formula; case; method; distance from the W centre to the nearest ligand Cl atom [Å]; longest W–Cl distance from the central atom to a ligand [Å]; tungsten–oxygen distance [Å]; smallest Cl–W–Cl bond angle [°]; largest chlorine–tungsten–chlorine bond angle [°]; smallest Cl–W–O valence angle [°]
gaseous WCl5(OSiMe3)⁻; doublet, anion of: pentachloro(trimethylsiloxo)tungsten; ωB97X-D3(BJ); 2.333; 2.391; 1.824; 87; 179; 88